Simulation summary

DFT (PBEsol) run on rhombohedral ordered InP0.75Sb0.25 (R3m, No. 160) finished: lattice constant a = 4.264 Å, lattice constant c = 41.98 Å, density = 5.078 g/cm³, mean distance to the nearest neighbour = 2.574 Å